Simulation summary

trigonal GeSi3 [P3m1], ε_biax = -2% in the (10-10) plane by LDA -> lowest zone-center optical phonon frequency (negative if imaginary) 71.08 cm⁻¹
WTi3Si4 [Pmm2] by PBEsol (remark: doubtful: the average over energy may be far from the value at the Fermi level itself, and can even change the other way) -> density of states N(E) averaged over approximately E_F ± 0.2 eV 0.495 states/eV per atom